Computed values

At the DFT-HSE06 level, Sr on Hf's site next to interstitial H in monoclinic HfO2 (P21/c) (net spin 1 μB at charge -2 and 0 μB at charge -3) (remark: one charge is never the lowest (negative U); the pair isn't bound at some charges; one vibration describes it poorly; the host also self-traps holes; such barriers missed their lab check, and real ones can be far lower) shows a Marcus barrier height for hole trapping at the defect with charge -3 of 0.10 eV.